We ran r²SCAN+rVV10 on AuSn$_4$(001) [Ccce] deposited on In$_4$Sn$_3$O$_{12}$(001) [P$\bar{1}$] (remark: this method failed a lab check: work of separation) and found that its work of separation is 1.39 J m-2.
We ran r²SCAN+rVV10 on Dy$_2$O$_3$(110) [Ia$\bar{3}$] deposited on ZnTe(110) [F$\bar{4}$3m] and found that its work of separation is 0.536 J m-2, its shortest distance across the interface is 1.90 Å and its interfacial dipole is -1.05 eV.
We ran r²SCAN+rVV10 on Pd(001) on LaGaO$_3$(120) (remark: this method failed a lab check: a work of adhesion's change between two substrates) and found that its work of separation is 1.37 J m-2, its work of adhesion (capped at twice the metal surface energy) is 1.37 J m-2 and its angle of contact is 110 degrees.
When La$_2$GeI$_2$(0001) [R$\bar{3}$m] deposited on GaSb(111)B [F$\bar{4}$3m], lattice match 2 is calculated with r²SCAN+rVV10, the work of separation is 0.208 J m-2, the shortest distance across the interface is 4.10 Å and the interfacial dipole is -0.269 eV.